First-principles data

α-cristobalite SiO₂(101) surface with 4.9 single silanol groups per nm², band of the skeletal bend at CH bonded to two C and Ru (mixed with the antisymmetric Ru-C stretch of CH bonded to two C and Ru; the lower in wavenumber of 2 such; 2 modes per cell) at the reacting site before the step O-Ru(C5H5)* + HCOOH → O-Ru(O2CH)* + CpH (earlier: RuCp2 binds at O-H and loses Cp as CpH), cell covering 1.6 square nanometres
functional: DFT (PBEsol)
remark: not checked against measurements; rough, from few k-points
IR intensity per cell summed over both in-plane directions: 0.9 km/mol